Computed values

When an In atom (bonded to 5 O; 2.56 Å from the defect) at an O vacancy (charge 0; the missing O was bonded to 2 In, 1 Ga and 1 Zn; nearest metals Ga at 1.5 Å, In at 2.1 Å, In at 2.6 Å, Zn at 2.9 Å and Zn at 3.0 Å) in amorphous 3:2:1 indium-gallium-zinc oxide is calculated with LAK on r²SCAN geometries (remark: such values missed their lab check, which had only other elements; a learned potential made the glass; the sign means little, as η is near 1), the quadrupole coupling C_Q of ¹¹⁵In is -323 MHz.